Simulation summary

Calculations on Si–N bond scission by N(CH3)4⁺/OH⁻ in water for the Si(NHSiH3)2(NH2)-NH2 cluster model of silicon nitride (3 extra explicit H2O, [preassociated etchant] = 1 M, associative mechanism) with LC-ωPBE-D3(BJ)/SMD//B3LYP-D4 (remark: this method missed its lab check; the change with temperature is unreliable; ωB97M-V's Si-N barriers are far below those from measured etch rates) yield a common logarithm of the transition-state theory (TST) rate per bond per second with 1 molar pre-associated etchant at 80 °C of 3.6.
Calculations on La on Al's site next to La on Al's site in alpha-Al2O3 (R-3c) (charge -1, spin 1/2, about C1 symmetry, nucleus: O with 3 Al at 1.79 to 1.98 Å and 1 La at 2.20 Å, 2.2 Å from the atom with the most spin) with PBEsol on HSE06 geometries yield an isotropic part of the ¹⁷O hyperfine tensor of -45.4 MHz, a ¹⁷O anisotropic HFCC A_aniso (A∥ = A_iso + 2A_aniso) of -3.71 MHz, a quadrupolar coupling constant χ of oxygen-17 of 3.77 MHz and a spin-up minus spin-down electron count in the atom's Voronoi cell of 0.066 electrons.
With r2SCAN+rVV10, we obtain for an isolated In adatom at a close-packed step edge of W(110) (remark: the slab's magnetism may be an artefact) a closest W contact distance at the base of the step of 2.86 Å, a q_Bader at the step foot of 0.05 e and an unsigned Hirshfeld atomic spin moment at the foot of the step of 0.01 μ_B.
Calculations on the reaction O-H* + SiCl4 → O-SiCl3* + HCl (first ligand exchange) on hydroxylated β-Ga2O3(010) with 5.8 terminal OH nm⁻² plus 5.8 bridging OH nm⁻² (slab area 1.37 nm² per cell) with r2SCAN+rVV10 (remark: includes a rearrangement of the surface; other bonds change too) yield a ΔZPE of adsorption prior to reaction of 0.10 eV.
With HSE06, we obtain for Pd(C) in diamond (carbon) (charge -2, spin 1, about C3v symmetry, nucleus: C with 4 C at 1.52 to 1.55 Å, 4.0 Å from the atom with the most spin, mean of 3 alike) an isotropic ¹³C hyperfine coupling constant of 10.7 MHz, a ¹³C anisotropic hyperfine parameter b (A∥ = a + 2b) of 0.95 MHz, a spin-up minus spin-down electron count in the atom's Voronoi cell of 0.016 electrons, a s contribution to the site's PAW-sphere spin magnetisation of 0.003 electrons and an integrated p spin density inside the atomic PAW sphere of 0.008 electrons.
Calculations on the formation of AlF2* and CH3CH(CH2)CH3* from Al(CH3CH(CH2)CH3)F2* on the NiAl(100) surface terminated by aluminum with r2SCAN+rVV10//rev-vdW-DF2 (remark: the same calculation in rev-vdW-DF2 missed its lab check) yield an E_TS − E_IS, with the adsorbed reactant as initial state of 0.75 eV and an apparent activation barrier, referenced to the gas-phase reactant of -2.25 eV.
With LAK + Landauer transport, we obtain for substitutional Ru on Si sites at the (113) twin boundary in C54 TiSi2 (solute coverage 2.79 nm⁻², axes a < b < c) (remark: the same calculation in r2SCAN missed its lab check on pure metals' clean boundaries; the solute changed the boundary's structure; may not be converged) a change in specific resistance relative to the clean grain boundary of 0.050 fΩ m², a resistance-area product of 1.71 fΩ m², a mean probability of electron backscattering at the interface of 50.8 % and an area-normalised Landauer conductance, G/A of 0.2975 ×10¹⁵ S/m².
Calculations on a surface Zn atom (bonded to 3 O, and to Cl of the adsorbate; 1.3 Å below the adsorbate-free surface's top heavy atom; one of 2 alike) beside reacted TaCl5 (split into Cl4Ta (on O and Zn) and Cl (on Zn)) on hydroxylated (0001) surface of wurtzite ZnO with 5.6 bridging OH groups per nm² (0.92 nm⁻² coverage) with r2SCAN ΔSCF on r2SCAN+rVV10 geometries (remark: its lab check passed, but had no case like this; the slab has an unscreened polarization field; other products may be lower) yield a relaxation contribution to the Zn 2p3/2 chemical shift with respect to the substrate peak of 0.02 eV.